Computed values

HSE06 run on Sr2MnWO6 in P21/c finished: theoretical VBM–CBM gap = 3.16 eV
r2SCAN+U run on Ca3V2O7 in Cmc21 finished: total magnetic moment per atom = 0.00 Bohr magnetons per atom
r2SCAN run on TaSiO4 in P1 finished: E_f = -2.85 eV atom⁻¹
PBEsol run on FeNbTe2 in Pmna (remark: the magnetic order is undecided) finished: largest atomic magnetic moment = 1.68 μB, saturation magnetic polarisation J_s = 0.22 T, Fermi-level spin polarization magnitude = 0.00 %, magnetic energy difference ΔE = E_other − E_FM (lowest-energy other order) = 3 meV per magnetic atom
HSE06 run on K2Pb2O3 in I213 finished: theoretical VBM–CBM gap = 2.26 eV
r2SCAN+rVV10 run on AgSc2O2(PO4) in P21/c finished: cell volume per atom = 11.9 Å^3/atom
r2SCAN run on BaZrNbSe5 in P1 finished: cell volume per atom = 27.6 Å^3/atom
r2SCAN run on ScRh3O6 in P-3m1 finished: cell volume per atom = 12.9 Å^3/atom
r2SCAN+rVV10 run on Ag3Sn7 in Im-3m finished: E_f = 0.18 eV atom⁻¹
r2SCAN+U run on CaLaFeO4 in P4/nmm finished: E_f = -2.92 eV atom⁻¹
r2SCAN run on Co3Ga in P4/mmm finished: largest atomic magnetic moment = 2.19 μB, saturation magnetic polarisation J_s = 1.30 T, Fermi-level spin polarization magnitude = 58 %, magnetic energy difference ΔE = E_other − E_FM (lowest-energy other order) = 27 meV per magnetic atom
r2SCAN run on Mg3RuO5 in C2/c finished: E_f = -2.28 eV atom⁻¹
r2SCAN+rVV10 run on HgGeMoBr6 in P-1 finished: cell volume per atom = 31.8 Å^3/atom
HSE06 run on Fe2TiSi in Fm-3m, temperature: 300, grain: 50 finished: highest principal lattice thermal conductivity at 300 K from the Peierls–Boltzmann equation with the HSE06 hybrid functional = 98.75 W m-1 K-1, κ_L,avg (300 K, isotopically pure, BTE, HSE06) = 127.70 W m-1 K-1, four-phonon scattering rate normalized to the total rate for heat-carrying phonons at 300 K (BTE at the HSE06 level) = 7.0 %, thermal-conductivity-weighted median phonon mean free path at 300 K from HSE06 BTE calculations = 78.2 nm, lattice contribution to the a-axis thermal conductivity at 300 K (HSE06 + BTE) = 98.75 W m-1 K-1, κ_ph,b (300 K, HSE06 BTE) = 98.75 W m-1 K-1
r2SCAN run on ZrMnSi in P-62m finished: largest atomic magnetic moment = 3.25 μB, saturation magnetic polarisation J_s = 0.64 T, Fermi-level spin polarization magnitude = 46 %, magnetic energy difference ΔE = E_other − E_FM (lowest-energy other order) = 89 meV per magnetic atom
r2SCAN run on ordered Hf0.875Zr0.125C in Fm-3m finished: cell volume per atom = 12.6 Å^3/atom